Calculated properties

The N–Al complex (N(Si)–Al(Si)) in diamond cubic Si [Fd3̄m] (charge state -1, Cs symmetry) was studied in r²SCAN, where its average N–Si bond length (2 bonds of the defect N, 64-site supercell, single k-point) equals 1.806 Å, its defect bond length d_Al-N from a single-k-point calculation in the 64-site supercell equals 1.948 Å and its net spin magnetic moment equals 1 μ_B.